formula, symmetry, case, method, remark, result
aluminum nitride, -, "(V_N + Sc_Al) complex, most stable geometry for each charge state", HSE06 hybrid DFT, not checked against measurements, change in formation energy at a hydrostatic volume change of -1.5% (charge 0) 88 meV; change in formation energy at a hydrostatic volume change of +1.5% (charge 0) -95 meV; change in formation energy at -2% biaxial strain in the (001) plane (charge 0) 318 meV; change in formation energy at +2% biaxial strain in the (001) plane (charge 0) -368 meV; change in formation energy at -1% strain under uniaxial stress along [100] in the most favourable orientation (charge 0) 40 meV; change in formation energy at +1% strain under uniaxial stress along [100] in the most favourable orientation (charge 0) -101 meV
wurtzite ZnO, P63mc, "Li on Zn's site next to N on O's site, in its lowest form at each charge", HSE06 hybrid DFT, not checked against measurements, "change in formation energy at a hydrostatic volume change of -1.5% (charge -1, Fermi level at the valence band top) -13 meV; change in formation energy at a hydrostatic volume change of +1.5% (charge -1, Fermi level at the valence band top) 3 meV; change in formation energy at -2% biaxial strain in the (001) plane (charge -1, Fermi level at the valence band top) 12 meV; change in formation energy at +2% biaxial strain in the (001) plane (charge -1, Fermi level at the valence band top) -20 meV; change in formation energy at -1% strain under uniaxial stress along [100] (charge -1, Fermi level at the valence band top) -15 meV; change in formation energy at +1% strain under uniaxial stress along [100] (charge -1, Fermi level at the valence band top) -19 meV"
α-alumina, -, "point defect Ir_i, most stable geometry for each charge state", HSE06 hybrid DFT, not checked against measurements, "change in formation energy at a hydrostatic volume change of -1.5% (charge +1, Fermi level at the valence band top) 492 meV; change in formation energy at a hydrostatic volume change of +1.5% (charge +1, Fermi level at the valence band top) -480 meV; change in formation energy at -2% biaxial strain in the (001) plane (charge +1, Fermi level at the valence band top) 902 meV; change in formation energy at +2% biaxial strain in the (001) plane (charge +1, Fermi level at the valence band top) -718 meV; change in formation energy at -1% strain under uniaxial stress along [100] in the most favourable orientation (charge +1, Fermi level at the valence band top) 133 meV; change in formation energy at +1% strain under uniaxial stress along [100] in the most favourable orientation (charge +1, Fermi level at the valence band top) -164 meV"
cubic diamond (carbon), -, "point defect Pd_C, most stable geometry for each charge state", HSE06 hybrid DFT, the spin is unsure, change in formation energy at a hydrostatic volume change of -1.5% (charge 0) 562 meV; change in formation energy at a hydrostatic volume change of +1.5% (charge 0) -547 meV; change in formation energy at -2% biaxial strain in the (001) plane in the most favourable orientation (charge 0) 1256 meV; change in formation energy at +2% biaxial strain in the (001) plane in the most favourable orientation (charge 0) -1392 meV; change in formation energy at -1% strain under uniaxial stress along [110] in the most favourable orientation (charge 0) 254 meV; change in formation energy at +1% strain under uniaxial stress along [110] in the most favourable orientation (charge 0) -372 meV